DFT results

## otherwise clean Si(001)-2×1, band of the Ge-H stretch of GeH bonded to Ge and two Si (2 modes per cell) at the reacting site before the step H* + H* → H2(g) (at the two atoms of one dimer (Ge-H and Ge-H)), 2.4 nm² cell
PBEsol results
remark: not checked against measurements; rough, from few k-points
in-plane IR intensity per cell (x + y): 78 km/mol

## β-Si3N4(0001) with 6.0 NH2 and 6.0 NH per nm², band of the bend of NH bonded to Hf and Si (mixed with the symmetric N-C stretch of CH3 bonded to N; one mode per cell) at the reacting site after the step N-H* + Hf(NMe2)4 → N-Hf(NMe2)3* + HNMe2, 1.5 nm² cell
r2SCAN+rVV10 results
remark: not checked against measurements; the product may have lower forms
per-cell infrared absorption intensity for light polarized normal to the surface: 160 km/mol

## dried a-SiO$_{2}$ with strained, exposed Si and 1.4 × 10¹⁴ free OH groups per cm², band of the symmetric Hf-Cl stretch of Cl bonded to Hf (one mode per cell) at the reacting site after the step O-H* + HfCl4 → O-HfCl3* + HCl, 1.5 nm² supercell
r2SCAN+rVV10 results
remark: not checked against measurements; one small patch, and a learned potential made the glass; the product may have lower forms
per-cell infrared absorption intensity for light polarized normal to the surface: 0.1 km/mol

## pristine Ru(0001), band of the rock of CH2 bonded to C and three Ru (one mode per cell) at the reacting site before the step Et* + H* → C2H6 (earlier: C2H6 dissociates at a bond to H), 1.0 nm² supercell
rev-vdW-DF2 results
remark: not checked against measurements
per-cell infrared absorption intensity for light polarized normal to the surface: 0.2 km/mol

## hydroxylated m-ZrO$_{2}$($\bar{1}$11) (4.5 μ-OH per nm²), band of the bend of OH bonded to two Zr (the higher in wavenumber of 2 such; 5 modes per cell) at the reacting site before the step O-H* + HfCl4 → O-HfCl3* + HCl, 1.3 nm² supercell
PBEsol results
remark: not checked against measurements; rough, from few k-points
in-plane IR intensity per cell (x + y): 680 km/mol

## otherwise H-terminated Ge(110), band of the umbrella of GeH3 bonded to Ge (one mode per cell) at the reacting site before the step GeH3* → GeH* + H2(g) (at two bonded surface atoms (Ge-GeH3 and Ge-H)), 1.4 nm² supercell
r2SCAN+rVV10 results
remark: not checked against measurements; this method's intensities are noisy on Si and Ge, and weak ones by twofold or more
per-cell infrared absorption intensity for light polarized normal to the surface: 85 km/mol

## fluorinated monoclinic HfO2(-111), with 18.3 F per nm², band of the Hf-F stretch of F bonded to Hf (6 modes per cell), 1.3 nm² supercell
PBEsol results
remark: not checked against measurements
per-cell infrared absorption intensity for light polarized normal to the surface: 200 km/mol

## bare Cu(111), band of the bend of CH bonded to two C (mixed with the skeletal bend at C bonded to two C and N; the 8th highest in wavenumber of 8 such; one mode per cell) at the reacting site after the step aniline → NHPh* + H* (aniline dissociates at a bond to H), 0.9 nm² cell
rev-vdW-DF2 results
remark: not checked against measurements; the product may have lower forms
per-cell infrared absorption intensity for light polarized normal to the surface: 33 km/mol